DFT results

[r²SCAN] CaNiF6 in R-3: F2 release energy = 1.82 eV per molecule, first-step weight loss due to F2 release = 8.9 %
[r2SCAN+U] Rb2CoF6 in Fm-3m: F2 release energy = 2.38 eV per molecule, first-step weight loss due to F2 release = 5.5 %